Computed values

C_i near the SiO2/4H-SiC(11-20) interface, 1.3 Å into the amorphous SiO2 from interface 2, bonded to 1 C + 1 H + 1 O + 1 Si at charge +2, bonded to 1 O + 2 Si at charge -2 by HSE06 (remark: one site in one model; one charge is only metastable; includes a wider rearrangement of the stack; the defect moves or rebonds away from this site; this method missed its lab check) → defect level (0/-2) above E_V of a-SiO2 6.28 eV, E_c − E(0/-2), amorphous SiO2 1.20 eV